DFT results

Q: What does MACE-MPA-0 (machine-learned potential) give for ordered YAs₀.₂Sb₀.₈ [I4/mmm, no. 139]?
A: The C44 is 26.37 GPa, the VRH Poisson's ratio is 0.243, the polycrystalline longitudinal sound velocity is 4.385 km/s, the transverse sound velocity v_t of the polycrystalline aggregate is 2.554 km/s and the elastic-constant Debye temperature T_D is 274.4 K.

Q: What does PBEsol give for BiCuGe [F4̄3m, no. 216]?
A: The wavenumber of the lowest-lying optical phonon at the Brillouin zone centre (negative if imaginary) is 85.31 cm^-1.

Task: estimate the PBEsol result for TaZrCN [R3m].
Answer: electronic DOS in a window of about ±0.2 eV centered on the Fermi energy 0.298 states/eV per atom, mean Fermi speed 7.640 10⁵ m/s, isotropically averaged Drude plasma energy 6.781 eV, ħω_p,ab 7.301 eV, ω_p ∥ c 5.598 eV and (ρλ)_avg over directions 9.206 10⁻¹⁶ Ω m²

Task: estimate the EAM (force field) result for Co₂Cu₂NiPt [P4/mmm, no. 123] (biaxially strained by -0.5% in the (001) plane) (remark: without LO-TO splitting).
Answer: top zone-centre optical mode 288 cm^-1

Q: What does MACE-MPA-0 (machine-learned potential) give for C₅NbSi₄ [P3m1, no. 156]?
A: The average volume per atom is 11.4 Å^3/atom.

Task: estimate the PET-OMat-S (machine-learned potential) result for Bi₂Ca₂SSr₂ [I4/mmm, no. 139].
Answer: heat of formation -1.24 eV atom⁻¹

Task: estimate the r2SCAN result for ZrAl3-type InPd₃ [I4/mmm, no. 139] (biaxially strained by +2% in the (100) plane).
Answer: average volume per atom 16.2 Å^3/atom

Task: estimate the DD-r²SCANH+SOC result for AsF₄ [P1, no. 1] (at 3 gigapascals).
Answer: calculated band gap 8.42 eV

Q: What does DSH give for Au₂CuFrSe₂ [C2/m, no. 12] (under uniaxial strain of +2% in the [010] direction, other dimensions fixed)?
A: The calculated lowest direct band-gap energy E_dir is 3.465 eV.

Q: What does PBEsol give for ScInAl2N4 [R-3m]?
A: The bulk modulus B is 224 GPa.

Q: What does PBEsol give for MgSe₃Zn₂ [P3̄m1, no. 164]?
A: The average volume per atom is 19.0 Å^3/atom.

Q: What does r2SCAN give for ordered Sc₀.₅Ga₀.₅N [P3m1, no. 156] (-4.5% [11̄00] uniaxial strain)?
A: The wavenumber of the lowest-lying optical phonon at the Brillouin zone centre (negative if imaginary) is 137.5 cm^-1.